Simulation summary

We ran PBEsol on the band of the antisymmetric N-H stretch of weakly hydrogen-bonded NH2 bonded to Si (one mode per cell) at the reacting site after the step N-H* + Hf(NEtMe)4 → N-Hf(NEtMe)3* + HNEtMe on (0001) surface of β-Si₃N₄ bearing 6.0 NH₂ and 6.0 NH per square nanometer (1.5 nm² supercell) (remark: such values missed their lab check in r2SCAN+rVV10; the product may have lower forms) and found that its harmonic wavenumber is 3498 cm-1. We ran PBEsol ΔSCF on r²SCAN+rVV10 geometries on a surface Mo atom (bonded to 10 Mo, and to 2 C of the adsorbate; 0.1 Å above the adsorbate-free surface's top heavy atom; one of 2 alike) beside intact adsorbed Pt(MeCp)Me3 on bare Mo(110) slab (surface concentration Γ = 0.89 nm⁻²) (remark: its lab check passed, but had no case like this; partly dissociated, with a bond stretched by over 18%) and found that its XPS chemical shift of Mo 3d5/2 from the substrate component is -0.16 eV.